Computed values

formula  system  method  remark  frozen-atom removal energy (to take neutral Cl far away with every atom frozen) [eV]
H-passivated Si(100)-2×1 (one H on every dimer atom) after an uptake of 3.4 HCl/nm²  recoil ejection of Cl from the surface, outward normal impulse on an outermost chlorine atom bound to 1 surface silicon atom, 1.18 nm² simulation cell at 0 K  PBEsol on r²SCAN geometries  the same calculation in r2SCAN missed its lab check on differences between elements' cohesive energies  4.71